Computed values

According to HSE06 on r2SCAN+rVV10 geometries, a t-HfO2 (110) slab in vacuum (P42/nmc, 6 cation layers) (clean surfaces, biaxial strain ε = -3%, indices of the 3.6 × 3.6 × 5.2 Å bulk cell) (remark: not checked against measurements; it may have no barrier to the lower form; only metastable; the k-mesh can miss a band edge) has an ionization energy averaged over both surfaces of 8.68 eV, a mean electron affinity of the two faces of 3.28 eV and a calculated energy gap (counting any surface states) of 5.4 eV.

At the r2SCAN + a Boltzmann size-effect model level, RuSb (Pnma) (single-crystalline, (101) top surface, in-plane current with I ⟂ [010], specularity parameter p = 0 at all surfaces) (remark: not checked against measurements; its bulk resistivity comes from a calculation that missed its lab check) shows a thin-film resistivity at 295 K and 5 nm thickness of 91.5 μΩ cm, a thin-film resistivity at 295 K and 10 nm thickness of 86.8 μΩ cm and a thin-film resistivity at 295 K and 20 nm thickness of 84.6 μΩ cm.

According to ωB97M-V//ωB97X-D3(BJ), gaseous BH(NH2) (name: amidohydridoboron) has a cation relaxation energy (E_relaxed − E_neutral geometry) of -1.14 eV.

At the PBE0-D3(BJ)/SMD//B3LYP-D4 with no outer waters level, the aqueous conversion of [Ru(C6H4O2)(H2O)4]⁺ (octahedral, doublet, ligand bound by 2 phenolic O) to [Ru(C6H5O2)(OH)(H2O)3]⁺ (octahedral, doublet, ligand bound by 1 phenolic O and 1 phenolic OH, protonated at coordinated phenolic O) (balanced by liquid water; ligand, in any protonation state: catecholate) (remark: not checked against measurements) shows a Gibbs energy change under standard-state conditions at 25 °C of 18.4 kJ/mol.